[r2SCAN, from the optical spectrum] Li6Ir7Al16 [Fm-3m, No. 225]: ω_p,intra = 3.25 eV
[r2SCAN, from the optical spectrum] LiGeSb [F-43m, No. 216], wavelength: 250, thickness: 10: ω_p,intra = 3.71 eV